Simulation summary

Compound & Case & Theory & Remark & Areal density of Al(film)–Pt(electrode) contacts [per nm²] & Closest Al(film)···Pt(electrode) contact [angstrom] & Average length of interfacial contacts between Al atoms of the film and Pt atoms of the electrode [angstrom] \\
\hline
shorted capacitor of wurtzite AlN (0001) on Pt(111) and under Ti-ended TiN(111) & 8 cation planes thick, fcc Pt and rock-salt TiN strained to fit the film, abrupt single-domain model, polarized away from the top interface, at the interface that the polarization points toward & r2SCAN+rVV10 & not checked against measurements & 24.0 & 2.55 & 2.70 \\